| crystal | symmetry | system | functional | remark | surface energy [J/m2] |
|---|---|---|---|---|---|
| Nb₅Se₄ | I4/m | (110)-oriented surface, 20.9 Å film | PBEsol | - | 0.8 |
| MnIr₂Al₄ | R3̄m | (0001)-oriented surface, 20.1 Å film | PBEsol+SOC | doubtful: it includes the strain energy of another functional's geometry | 1.8 |
| Y₆RuRh₅ | Cmmm | (010)-oriented surface, 21.5 Å film | SOGGA | doubtful: it includes the strain energy of another functional's geometry | 1.6 |
| La₃B₂N₄ | Immm | (100)-oriented surface, 7.2 Å film | N12 | doubtful: it includes the strain energy of another functional's geometry | 1.2 |